Q: What does GGA-PBEsol give for a neutral Se-on-S antisite (site 2 of 5) in a sheet of Hf2TiS5Se (27-atom cell)?
A: The ionization energy is 5.80 eV.

Q: What does GGA-PBEsol give for monoclinic Zn2HgCdTe3Se [Pm, #6] (remark: doubtful: the gap is so narrow that the bands may be inverted)?
A: The hole mass (harmonic mean over directions) is 0.095 m_e.

Q: What does r²SCAN+D4 give for the rhombohedral AlGa3N4 (11-20) surface [R3m, #160] (4.7 Å film)?
A: The ionization energy is 5.62 eV.

Task: estimate the GGA-PBEsol result for the tetragonal Ni2PtCo (100) surface [I4/mmm, #139] (7.2 Å film).
Answer: surface energy 2.57 J/m2